{"compound": "wurtzite Al0.67Sc0.33N with Zn on 2.08% of the cation sites and O on 2.08% of the anion sites", "system": "stress-free, one quasi-random Al31Sc16ZnN47O cell, uniform polarization reversal through the layered hexagonal structure", "method": "LDA", "remark": "the same calculation in r2SCAN+rVV10 missed its lab check; real films switch at far lower fields", "homogeneous-switching coercive field from the path's steepest slope, forward [MV/cm]": 7.7, "ideal coercive field from the steepest point of the switching energy profile, backward [MV/cm]": 7.3}
{"compound": "wurtzite AlN with Y on 33.3% of the cation sites", "system": "(0001) film at +2% biaxial strain, one quasi-random Al32Y16N48 cell, uniform polarization reversal through the layered hexagonal structure", "method": "r2SCAN", "remark": "the same calculation in r2SCAN+rVV10 missed its lab check; real films switch at far lower fields", "homogeneous-switching coercive field from the path's steepest slope, forward [MV/cm]": 23.5, "ideal coercive field from the steepest point of the switching energy profile, backward [MV/cm]": 23.9}
{"compound": "polar o-phase (Pca21) Hf0.5Zr0.5O2 containing uncompensated O vacancies at a site concentration of 1.56%", "system": "(001) film at 0% biaxial strain, one quasi-random Hf16Zr16O63 cell, uniform polarization reversal with the polar and spacer layers swapping roles", "method": "LDA", "remark": "the same calculation in r2SCAN+rVV10 missed its lab check; real films switch at far lower fields", "homogeneous-switching coercive field from the path's steepest slope, forward [MV/cm]": 14.4, "ideal coercive field from the steepest point of the switching energy profile, backward [MV/cm]": 12.4}
{"compound": "polar orthorhombic (Pca21) ZrO2 with Sr on 6.25% of the cation sites and W on 6.25% of the cation sites", "system": "stress-free, one quasi-random Zr28Sr2W2O64 cell, uniform polarization reversal with oxygen crossing the cation planes, through Pbcm", "method": "PBEsol", "remark": "the same calculation in r2SCAN+rVV10 missed its lab check; real films switch at far lower fields", "homogeneous-switching coercive field from the path's steepest slope, forward [MV/cm]": 14.8, "ideal coercive field from the steepest point of the switching energy profile, backward [MV/cm]": 14.6}
{"compound": "wurtzite-structure AlN containing 16.7 at.% lithium and 16.7 at.% phosphorus relative to total cations", "system": "stress-free, one quasi-random Al32Li8P8N48 cell, uniform polarization reversal through the layered hexagonal structure", "method": "LDA", "remark": "the same calculation in r2SCAN+rVV10 missed its lab check; real films switch at far lower fields", "homogeneous-switching coercive field from the path's steepest slope, forward [MV/cm]": 18.6, "ideal coercive field from the steepest point of the switching energy profile, backward [MV/cm]": 21.9}
{"compound": "vacancy-compensated Be-doped Pca2₁ Hf0.5Zr0.5O2, Be on 3.12% of cation sites and vacancies on 1.56% of O sites", "system": "(111) film at 0% biaxial strain, one quasi-random Zr16Hf15BeO63 cell, uniform polarization reversal through the tetragonal structure", "method": "r2SCAN+rVV10", "remark": "this method missed its lab check; the tetragonal structure is distorted; real films switch at far lower fields", "homogeneous-switching coercive field from the path's steepest slope, forward [MV/cm]": 12.9, "ideal coercive field from the steepest point of the switching energy profile, backward [MV/cm]": 10.3}
{"compound": "wurtzite ZnS with Ca on 8.33% of the cation sites", "system": "stress-free, one quasi-random Zn44Ca4S48 cell, uniform polarization reversal through the layered hexagonal structure", "method": "PBEsol", "remark": "the same calculation in r2SCAN+rVV10 missed its lab check; real films switch at far lower fields", "homogeneous-switching coercive field from the path's steepest slope, forward [MV/cm]": 32.1, "ideal coercive field from the steepest point of the switching energy profile, backward [MV/cm]": 32.2}
{"compound": "polar o-Hf0.75Zr0.25O2 with 3.12% of the cations replaced by Ti", "system": "stress-free, one quasi-random Hf23Zr8TiO64 cell, uniform polarization reversal through the tetragonal structure", "method": "PBEsol", "remark": "the same calculation in r2SCAN+rVV10 missed its lab check; real films switch at far lower fields", "homogeneous-switching coercive field from the path's steepest slope, forward [MV/cm]": 15.0, "ideal coercive field from the steepest point of the switching energy profile, backward [MV/cm]": 14.9}
{"compound": "wurtzite-structure AlN containing 16.7 at.% calcium and 16.7 at.% titanium relative to total cations", "system": "(0001) film at -2% biaxial strain, one quasi-random Al32Ca8Ti8N48 cell, uniform polarization reversal through the layered hexagonal structure", "method": "LDA", "remark": "the same calculation in r2SCAN+rVV10 missed its lab check; real films switch at far lower fields", "homogeneous-switching coercive field from the path's steepest slope, forward [MV/cm]": 39.7, "ideal coercive field from the steepest point of the switching energy profile, backward [MV/cm]": 38.0}
{"compound": "vacancy-compensated Lu-doped Pca2₁ ZrO2, Lu on 6.25% of cation sites and vacancies on 1.56% of O sites", "system": "(001) film at -2% biaxial strain, one quasi-random Zr30Lu2O63 cell, uniform polarization reversal with the polar and spacer layers swapping roles", "method": "LDA", "remark": "the same calculation in r2SCAN+rVV10 missed its lab check; real films switch at far lower fields", "homogeneous-switching coercive field from the path's steepest slope, forward [MV/cm]": 11.2, "ideal coercive field from the steepest point of the switching energy profile, backward [MV/cm]": 9.2}
{"compound": "polar o-ZrO2 with 6.25% of the cations replaced by Ce", "system": "(001) film at +3% biaxial strain, one quasi-random Zr30Ce2O64 cell, uniform polarization reversal with oxygen crossing the cation planes, through Pbcm", "method": "r2SCAN+rVV10", "remark": "this method missed its lab check; real films switch at far lower fields", "homogeneous-switching coercive field from the path's steepest slope, forward [MV/cm]": 13.1, "ideal coercive field from the steepest point of the switching energy profile, backward [MV/cm]": 13.0}
{"compound": "polar o-HfO2 co-doped on the cation sublattice with Ca (3.12%) and Ta (6.25%)", "system": "stress-free, one quasi-random Hf29Ta2CaO64 cell, uniform polarization reversal with oxygen crossing the cation planes, through Pbcm", "method": "r2SCAN+rVV10", "remark": "this method missed its lab check; real films switch at far lower fields", "homogeneous-switching coercive field from the path's steepest slope, forward [MV/cm]": 18.0, "ideal coercive field from the steepest point of the switching energy profile, backward [MV/cm]": 18.3}
{"compound": "vacancy-compensated Be-doped Pca2₁ HfO2, Be on 3.12% of cation sites and vacancies on 1.56% of O sites", "system": "(111) film at +2% biaxial strain, one quasi-random Hf31BeO63 cell, uniform polarization reversal with oxygen crossing the cation planes, through Pbcm", "method": "r2SCAN+rVV10", "remark": "this method missed its lab check; real films switch at far lower fields", "homogeneous-switching coercive field from the path's steepest slope, forward [MV/cm]": 19.7, "ideal coercive field from the steepest point of the switching energy profile, backward [MV/cm]": 18.2}
{"compound": "polar orthorhombic (Pca21) ZrO2 with Mg on 6.25% of the cation sites and compensating vacancies on 3.12% of the O sites", "system": "(001) film at 0% biaxial strain, one quasi-random Zr30Mg2O62 cell, uniform polarization reversal with the polar and spacer layers swapping roles", "method": "PBEsol", "remark": "the same calculation in r2SCAN+rVV10 missed its lab check; the polar phase is strongly distorted; real films switch at far lower fields", "homogeneous-switching coercive field from the path's steepest slope, forward [MV/cm]": 5.1, "ideal coercive field from the steepest point of the switching energy profile, backward [MV/cm]": 2.0}
{"compound": "wurtzite Al0.75Sc0.25N with Zn on 2.08% of the cation sites and Hf on 2.08% of the cation sites", "system": "stress-free, one quasi-random Al34Sc12HfZnN48 cell, uniform polarization reversal through the layered hexagonal structure", "method": "r2SCAN+rVV10", "remark": "this method missed its lab check; real films switch at far lower fields", "homogeneous-switching coercive field from the path's steepest slope, forward [MV/cm]": 16.6, "ideal coercive field from the steepest point of the switching energy profile, backward [MV/cm]": 15.6}
{"compound": "wurtzite AlN with Ca on 16.7% of the cation sites and Sn on 16.7% of the cation sites", "system": "stress-free, one quasi-random Al32Ca8Sn8N48 cell, uniform polarization reversal through the layered hexagonal structure", "method": "r2SCAN", "remark": "the same calculation in r2SCAN+rVV10 missed its lab check; real films switch at far lower fields", "homogeneous-switching coercive field from the path's steepest slope, forward [MV/cm]": 31.0, "ideal coercive field from the steepest point of the switching energy profile, backward [MV/cm]": 28.7}
{"compound": "polar o-ZrO2 co-doped on the cation sublattice with Ga (3.12%) and V (3.12%)", "system": "stress-free, one quasi-random Zr30GaVO64 cell, uniform polarization reversal with oxygen crossing the cation planes, through Pbcm", "method": "r2SCAN+rVV10", "remark": "this method missed its lab check; real films switch at far lower fields", "homogeneous-switching coercive field from the path's steepest slope, forward [MV/cm]": 11.8, "ideal coercive field from the steepest point of the switching energy profile, backward [MV/cm]": 12.2}
{"compound": "polar o-HfO2 co-doped on the cation sublattice with Mg (6.25%) and Ta (12.5%)", "system": "stress-free, one quasi-random Hf26Ta4Mg2O64 cell, uniform polarization reversal with the polar and spacer layers swapping roles", "method": "r2SCAN", "remark": "the same calculation in r2SCAN+rVV10 missed its lab check; real films switch at far lower fields", "homogeneous-switching coercive field from the path's steepest slope, forward [MV/cm]": 12.8, "ideal coercive field from the steepest point of the switching energy profile, backward [MV/cm]": 21.2}